Simulation summary

Within r2SCAN+rVV10, a free-standing (-111) film of 5 cation layers cut from monoclinic (P21/c) HfO2 (at +3% biaxial strain, bare) (remark: not checked against measurements) is found to have an in-plane stress along the cell's 6.89 Å edge (of the equally strained bulk crystal, positive if tensile) of 10.16 GPa, an in-plane stress perpendicular to the cell's 6.89 Å edge (of the equally strained bulk crystal, positive if tensile) of 12.26 GPa, an in-plane shear stress magnitude along the cell's 6.89 Å edge (of the equally strained bulk crystal) of 1.38 GPa, a surface stress along the cell's 6.89 Å edge (positive if tensile) of 4.42 N/m, a surface stress perpendicular to the cell's 6.89 Å edge (positive if tensile) of 2.42 N/m and a magnitude of the shear surface stress along the cell's 6.89 Å edge of 0.01 N/m.